Calculated properties

crystal & space group & theory & result \\
\hline
Al3PBiSb & P3m1 & DFT (PBEsol) & volume 27 Å³/atom \\
monoclinic YInSi2O7 & No. 5 & r2SCAN meta-GGA & mean electron effective mass 0.48 m_e \\